First-principles data

According to DFT-PBEsol, NbPd₂Zn in Fmmm (in the unit cell of VPd₂Zn) has an average DOS within approximately ±0.4 eV of the Fermi level of 0.770 states/eV per atom and a highest Γ-point phonon frequency of the simulation cell of 272.0 1/cm.

At the hybrid DFT (HSE06) level, Ta₃In in P4/mmm shows an average DOS within approximately ±0.2 eV of the Fermi level of 0.399 states/eV per atom and a Fermi-surface average of v_F of 4.805 10⁵ m/s.